Q: What does r2SCAN+rVV10 give for a neutral Te atom on Ge's site in unpassivated, adsorbate-free Ge(001) surface, 2×1 (1.28 nm² cell) (remark: this method missed its lab check; its electronic state is in doubt; may include the trapping of the dopant's carrier)?
A: The segregation energy from the ninth atomic layer to the third atomic layer (between the dimer rows) (negative if favourable) is -0.81 eV.